According to HSE06, a Tl dopant on a Cd site in BeCd₄Te₅ (#82) (1 in 12) has a calculated widest band gap in the vicinity of the Fermi level of 0.759 eV, a calculated energy gap between occupied and unoccupied states of 0.283 eV, a net magnetic moment of the simulation cell (spin only) of 1 μB and a maximum local spin moment of 0.175 μB.
At the RS-DDH level, S substituting for O (next to 1 W) in Bi6WO12 (R-3) (1 in 24) shows a calculated widest band gap in the vicinity of the Fermi level of 3.272 eV and a calculated energy gap between occupied and unoccupied states of 3.272 eV.